First-principles data

| Compound | Theory | Remark | Eth (thermochemical, 0 K) [eV] |
|---|---|---|---|
| formation of the SiH3⁺/Te(SiH3)⁻ ion pair in electron collisions with free Te(SiH3)2 molecules | PBE0-D3(BJ)//ωB97X-D3(BJ) | not checked against measurements | 8.56 |
| neutral loss of AsH3 on electron ionization of gaseous BCl(AsH3) (products: BCl⁺ + AsH3 + 2 e⁻) | CCSD(T)//ωB97X-D3(BJ) | not checked against measurements; the neutral has a lower form | 10.00 |
| gas-phase dissociative ionization e⁻ + BCl2(OMe) → BCl(OMe) + Cl⁺ + 2 e⁻ | B2GP-PLYP-D3(BJ)//ωB97X-D3(BJ) | not checked against measurements | 17.96 |
| gas-phase dissociative electron attachment e⁻ + CoMe(CO)3 → CoMe(CO)2⁻ + CO | PBE0-D3(BJ)//ωB97X-D3(BJ) | not checked against measurements; the double hybrid and the other functionals disagree; a ground state's spin is unsure | -0.23 |
| gas-phase ion-pair formation e⁻ + AlH(iBu) → AlH⁻ + iBu⁺ (rearranged) + e⁻ | B2GP-PLYP-D3(BJ)//ωB97X-D3(BJ) | not checked against measurements | 8.15 |
| gas-phase dissociative electron attachment e⁻ + Nb(NtBu)H2 → NbH2⁻ + NtBu | r²SCAN-D4//ωB97X-D3(BJ) | not checked against measurements | 4.43 |
| dissociative ionization of gaseous ReOF4 into ReOF3 + F⁺ + 2 e⁻ by electron impact | B2GP-PLYP-D3(BJ)//ωB97X-D3(BJ) | not checked against measurements | 22.12 |
| reaction BF2(OH2)(g) + e⁻ → BF(OH2)⁻(g, weakly bound fragment complex) + F(g) | PBE0-D3(BJ)//ωB97X-D3(BJ) | not checked against measurements | 2.72 |
| electron-impact fragmentation of RuHCl3 gas into the cation RuHCl2⁺ and the atomic anion Cl⁻ | CCSD(T)//ωB97X-D3(BJ) | not checked against measurements; some of this molecule's thresholds have a large triples correction; a ground state's spin is unsure | 8.62 |
| gas-phase dissociative ionization e⁻ + SiEtCl2 → SiEtCl⁺ + Cl + 2 e⁻ | ωB97M-V//ωB97X-D3(BJ) | not checked against measurements | 11.66 |
| gas-phase DEA pathway of Co(SiCl3)(CO)3 with Co(SiCl3)(CO)2⁻ as the ionic fragment and CO as the neutral fragment | ωB97M-V//ωB97X-D3(BJ) | not checked against measurements; the double hybrid and the other functionals disagree | -1.47 |
| gas-phase DEA pathway from MoF3(NH2) to the fragment anion NH2⁻ and its neutral counterpart MoF3 | B2GP-PLYP-D3(BJ)//ωB97X-D3(BJ) | not checked against measurements | 2.28 |